First-principles data

free pair of neutral cobalt and antimony atoms, most stable electronic state found, E = 0 for the dissociated atoms
functional: scalar-relativistic r2SCAN
remark: not checked against measurements
energy relative to the separated atoms at R = 0.3 Å: 8601.8 eV
energy relative to the separated atoms at R = 0.35 Å: 5802.2 eV
energy relative to the separated atoms at R = 0.4 Å: 4050.2 eV
energy relative to the separated atoms at R = 0.45 Å: 2921.6 eV
energy relative to the separated atoms at R = 0.5 Å: 2099.0 eV
energy relative to the separated atoms at R = 0.6 Å: 1115.3 eV

free pair of neutral technetium and gold atoms, collision: head-on, energy: CM frame, electronic state: lowest found
functional: scalar-relativistic PBE0
remark: not checked against measurements
r$_{min}$(E = 1000 eV): 0.735 Å
r$_{min}$(E = 3000 eV): 0.538 Å

2×1 reconstruction of Si(100) with one OH and one H coadsorbed on each dimer and OH at the same end of every dimer in a row, inhibitor layer of butanethiol (bound by BuSH + OH* → C4H9S* + H2O), inhibitor coverage 0.8 nm⁻² (molecules), 1.18 nm² cell
functional: r2SCAN+rVV10
remark: this layer may not form
top of the occupied states of the slab on the absolute (vacuum) energy scale: -4.84 eV
lowest unoccupied eigenvalue of the slab, aligned to the vacuum level: -3.26 eV

substitutional N at the O site in a-InGaZnO with In:Ga:Zn = 4:2:3, charge -1, as a nitride ion, with N bonded to In at 2.09 Å, Zn at 2.12 Å, In at 2.13 Å, In at 2.15 Å
functional: r2SCAN
remark: a learned potential made the glass
highest harmonic vibrational frequency of the defect atoms (host fixed): 646 cm^-1
AIM charge q(N) of that atom: -1.55 e

the reaction Al(CH3CH(CH2)CH3)F2* → AlF2* + CH3CH(CH2)CH3* on Al-terminated γ-TiAl(110)
functional: harmonic transition-state theory on rev-vdW-DF2
remark: this method missed its lab check on barriers
log10 of the forward rate coefficient in s⁻¹ at 200 °C: 6.7
log10 of the forward rate coefficient in s⁻¹ at 300 °C: 7.7
log10 of the forward rate coefficient in s⁻¹ at 400 °C: 8.5
log₁₀(k_−1/s⁻¹), reverse step, per site with θ = 1 for each reacting adsorbate, T = 300 °C: 11.9
log10 of the fraction of gas-phase collisions with the surface that lead to reaction at 300 °C: 0.0

reaction 3 MoCl4(g) + 7/2 SiH2I2(g) → Mo3Si(s) + 5/2 SiCl2(g) + 7 HCl(g) + 7 I(g)
functional: ωB97M(2) with measured sublimation enthalpies and rev-vdW-DF2's formation energy of the solid
remark: the same calculation in ωB97M-V missed its lab check
Δ$_{r}$H(298 K): 9.83 eV

non-crystalline In–Ga–Zn oxide with [In]:[Ga]:[Zn] = 1:3:6, O atom (bonded to 1 Ga and 2 Zn; 3.06 Å from the defect) at an O vacancy holding one H (charge +1; as H on metal; the missing O was bonded to 1 In, 2 Ga and 1 Zn; nearest metals Ga at 1.8 Å, Zn at 1.9 Å, In at 2.6 Å, Ga at 2.9 Å and Ga at 3.3 Å)
functional: LAK on r2SCAN geometries
remark: such values missed their lab check; a learned potential made the glass; includes a lasting rearrangement of the glass
electric quadrupole coupling constant C_Q of the O-17 nucleus: 4.70 MHz

thallium interstitial in methylated silica glass (SiCOH) with two methyls per three silicon atoms, charge q = +1, E$_{F}$ − E$_{VBM}$ = E$_{g}$/2, mean of the per-cell minimum-energy sites
functional: HSE06 on r2SCAN geometries
remark: not checked against measurements; the glass is a bond-switching model
solution energy (atomic Tl reference): -1.77 eV

gas-phase reaction MgBr2 + NH3 → MgBr(NH2) + HBr
functional: ωB97M(2)//PBE0-D3(BJ)
remark: not checked against measurements
molar enthalpy of reaction, Δ_rH_m, at 298 K: 139.8 kJ mol⁻¹

amorphous InGaZnO4 (cooled at 270 K/ps), defect-free, quenched sample 3
functional: r2SCAN ΔSCF
remark: such values missed their lab check; a learned potential made the glass
change in the site-averaged binding-energy spacing ΔE$_{B}$(O 1s − In 3d) on going from crystalline In$_{2}$O$_{3}$ to the sample: 0.07 eV
avg. O 1s − Ga 2p BE separation shift (sample minus β-Ga$_{2}$O$_{3}$ crystal): -0.32 eV
change in the site-averaged binding-energy spacing ΔE$_{B}$(O 1s − Zn 2p) on going from crystalline ZnO to the sample: -0.31 eV

methylated a-SiO$_{2}$ representing SiOCH, with surface densities of 2.8 nm⁻² for Si-CH$_{3}$ and 1.4 nm⁻² for OH, reaction Ru(tmm)(CO)3 → Ru(tmm)(CO)2* + CO (Ru(tmm)(CO)3 = tricarbonyl(trimethylenemethane)ruthenium) at a full inhibitor layer of butyltrihydroxysilane (bound by Si(nBu)(OH)3 → SiC4H11O3* + H*; 2.8 per nm²), supercell area of 1.45 nm²
functional: r2SCAN+rVV10
remark: a surface atom is drawn up, over an unknown barrier; an unconfirmed saddle; one patch of a glass that a learned potential made; the slab may have a lower form
Bader charge of the reacting O atom at the transition state: -1.68 e
Bader charge of the reacting Ru atom at the transition state: 0.83 e
Bader charge of the reacting C atom at the transition state: 1.18 e

NiSi$_{2}$ (nickel disilicide) (Fm$\bar{3}$m), Si$_{i}$ defect
functional: RPBE
remark: the same calculation in r2SCAN missed its lab check on diffusion in compounds; its lowest form is Si on Ni's site plus Ni interstitial; which defect holds an off-stoichiometry is unsure
Q (formation plus migration), stoichiometric crystal at 300 °C: 3.85 eV

amorphous In-Ga mixed oxide with a molar In-to-Ga ratio of 1:1, Ga atom (neighbours O at 1.85, 1.86 and 1.87 Å; nearest metal In at 3.02 Å; 1.77 Å from the defect) with the most spin in its sphere at an O vacancy holding one H (charge 0; as H on metal; the missing O was bonded to 3 Ga; nearest metals Ga at 1.8 Å, In at 2.0 Å, Ga at 2.7 Å, Ga at 3.3 Å and Ga at 3.4 Å)
functional: HSE06 on r2SCAN geometries
remark: not checked against measurements; a learned potential made the glass; this method's Ga and In couplings were 30 to 70% too small in two measured radicals; the isotropic part lacks core polarization; this form is never the stable one in HSE06
isotropic ⁶⁹Ga hyperfine interaction A$_{iso}$: 1485 MHz
smallest-magnitude principal component of the ⁶⁹Ga HFC tensor: 1415 MHz
⁶⁹Ga hyperfine principal value (intermediate in magnitude): 1417 MHz
principal ⁶⁹Ga hyperfine coupling constant of largest magnitude: 1623 MHz

Ta substituting for one Al atom in the outermost atomic layer of Al-terminated Al$_{3}$Ta(110)
functional: rev-vdW-DF2
vertical offset of Ta above the highest atoms of the clean substrate: 0.12 Å
Ta offset from the lattice site: 0.12 Å
minimum Ta–Al interatomic distance: 2.73 Å
nearest Ta–Ta distance for the Ta atom: 2.81 Å
Ta Bader charge: -0.58 e
Δr$_{max}$ (host atoms): 0.10 Å

Pt(111) with adsorbed SiF(CH$_{3}$)$_{2}$
functional: rev-vdW-DF2
net Bader charge of the adsorbate: 0.59 e
work function change upon adsorption at one adsorbate per 1.29 nm²: -0.33 eV
highest harmonic wavenumber of the adsorbate: 3007 cm^-1

gas-phase electron-impact dissociative ionization e + ZrHF$_{3}$ → ZrF$_{3}$⁺ + H + 2e
functional: CCSD(T)//ωB97X-D3(BJ)
remark: not checked against measurements
thermochemical threshold at 0 K: 11.09 eV

AlN (aluminium nitride) (P6$_{3}$mc), 1/3[$\bar{1}$2$\bar{1}$0](10$\bar{1}$0) slip, d = 1.79 Å between the atomic planes on either side of the cut
functional: LDA on r2SCAN geometries
remark: not checked against measurements
unstable stacking-fault energy, relaxed only along the normal: 2570 mJ/m²

SnO$_{2}$(110) (rutile, fluorinated, F coverage 9.3 nm⁻²), reaction Sn(HCOO)2* + 2 F* → Sn vacancy + SnF2(HCOO)2(g) at a top Sn atom (originally bonded to 5 O and 1 F), cell area 1.29 nm²
functional: rev-vdW-DF2//r2SCAN+rVV10
remark: not checked against measurements; a state may be metastable; sensitive to the slab's thickness
desorption energy of the volatile etch product: 3.31 eV

bare W(110) surface, reaction SiPh(OMe)3 → C9H13O3Si* + H* (by C-H scission; SiPh(OMe)3 = trimethoxy(phenyl)silane), supercell area of 1.13 nm²
functional: r2SCAN+rVV10
remark: crowded by its periodic images
C–H separation at the saddle point for the bond that breaks: 1.70 Å
TS imaginary frequency (lower bound): 1082 cm^-1

dissociation of aqueous [Sb(C$_{2}$O$_{4}$)(OH)(H$_{2}$O)] into H⁺ and [Sb(C$_{2}$O$_{4}$)(OH)$_{2}$]⁻, ligand, in any protonation state: oxalate
functional: PBE0-D3(BJ)/SMD//B3LYP-D4 with 12 explicit outer waters
remark: the same calculation in ωB97M-V/SMD missed its lab check; the method's mean absolute error on like measurements is 2.2 log units
pKa value at 25 °C: 2.2

gas-phase BH(OH) fragmentation yielding BH and OH
functional: r2SCAN-D4//ωB97X-D3(BJ)
remark: not checked against measurements
bond dissociation energy D_0: 5.97 eV

Al (aluminium) (Fm$\bar{3}$m), complex of substitutional Mn_Al with off-centre F_Al, periodic simulation cell of 108 sites
functional: PBEsol on rescaled r2SCAN geometries
remark: not checked against measurements; takes r2SCAN's k-mesh correction, which is too large for this functional; may include binding to the vacancy beside F; may not be converged with the k-mesh; only an order of magnitude, with no vibrational entropy
log10 of the equilibrium association constant K = [XY]/([X][Y]) in dilute solution at 100 °C (pair and free-solute concentrations per host atom): 2.2
log10 of the equilibrium association constant K = [XY]/([X][Y]) in dilute solution at 400 °C (pair and free-solute concentrations per host atom): 1.7

3-layer MoS$_{2}$ with AbA BcB AbA stacking, stacking read from the bottom up, capitals denote anions, electrostatically doped in a symmetric double-gate geometry, carrier temperature 300 K, ions clamped
functional: r2SCAN+rVV10
remark: not checked against measurements; rough if the carriers fill a light pocket
Fermi level measured upward from the valence band edge for a 2D hole concentration of 3×10¹³ cm⁻²: -84 meV
Fermi level measured upward from the valence band edge for a 2D hole concentration of 1×10¹³ cm⁻²: -17 meV
Fermi level measured upward from the valence band edge for a 2D hole concentration of 0.3×10¹³ cm⁻²: 25 meV
Fermi energy measured from the conduction band edge at a sheet electron density of 0.3×10¹³ cm⁻²: -52 meV
Fermi energy measured from the conduction band edge at a sheet electron density of 1×10¹³ cm⁻²: -17 meV
Fermi energy measured from the conduction band edge at a sheet electron density of 3×10¹³ cm⁻²: 23 meV

amorphous In-Zn mixed oxide with a molar In-to-Zn ratio of 1:1, O atom (neighbours In at 2.01 Å (which has 5 O), Zn at 2.08 Å (4 O), In at 2.12 Å (6 O), In at 2.38 Å (6 O)), pristine structure from quench run 2, 1 eV line broadening, absolute energy scale set by the measured peak of ZnO
functional: r2SCAN with a full core hole
remark: not checked against measurements; a learned potential made the glass
σ$_{peak}$ (O K-edge absorption, 1st of 3 peaks): 0.90 Mb
O K-edge XAS peak cross-section (peak 2 of 3): 0.84 Mb
O K-edge XAS peak height (absolute cross section, 3rd of 3 peaks): 0.38 Mb